DFT results

At the rev-vdW-DF2//r²SCAN+rVV10 level, XeF2 on the silanol-free α-quartz SiO2(0001) surface terminated by Si–O–Si bridges (0.70 intact molecules per nm²) (remark: not checked against measurements) shows an adsorbate binding energy Eb (more negative = stronger binding) of -0.27 eV. At the r²SCAN+rVV10 level, H2O2 adsorbate on Si(111) with a complete Si–H termination layer (0.87 intact molecules per nm²) (remark: not checked against measurements; at best metastable, as a reacted form is lower in r2SCAN+rVV10) shows an adsorbate binding energy Eb (more negative = stronger binding) of -0.20 eV. At the RPBE-D3//r²SCAN+rVV10 level, NH2 adsorbed on amorphous Al2O3 (F: 7.2 nm⁻²) (0.90 intact molecules per nm²) (remark: not checked against measurements; one small patch, and a learned potential made the glass; the surface is metastable, as it has a lower form) shows an adsorbate binding energy Eb (more negative = stronger binding) of -1.33 eV. According to RPBE-D3//r²SCAN+rVV10, SiMe2(NMe2)2 adsorbed on hydroxylated monoclinic HfO2(-111), with 2.3 terminal OH, 2.3 bridging OH and 2.3 H2O per nm² (0.76 intact molecules per nm²) (remark: not checked against measurements) has an adsorbate binding energy Eb (more negative = stronger binding) of -0.81 eV. According to rev-vdW-DF2, Al(CH3)3 adsorbed on Ru(10-15) (remark: this method missed its lab check; some starts fell apart, so it may be short-lived) has an adsorption energy ΔE_ads (exothermic negative) of -2.69 eV and a formation energy (reference species: Al(s), CH4(g), H2(g)) of -0.68 eV.